Computed values

r2SCAN predicts that FeCo5Ga4 in R-3m has a bulk elastic modulus of 189 GPa.